ωB97M-V/SMD//B3LYP-D4 run on the third transition state in the aqueous cleavage of the Si-Si bond of SiH2-SiH2 in the ring SiH2(SiH2)5 (a cluster model of amorphous silicon) by HF2⁻, 3 further explicit waters, etchant at 1 mol/L, associative path; at this point: 2 H transfers finished: Wiberg bond index of the Si–Si bond to the leaving group = 0.04, IAO-derived charge of the silicon center = 0.87 e, IAO atomic charge on the departing Si atom = -0.10 e